1. rhombohedral HfNbCN (space group R3m, No. 160): PBEsol E_f -1.22 eV/atom